1. MoScBiO6 [P-31c]: r2SCAN C11 270 GPa, C12 126 GPa, C13 93.8 GPa, C33 153 GPa, C44 71.3 GPa, C15 19.0 GPa
2. Zr5Se4 [I4/m]: r2SCAN C16 12.7 GPa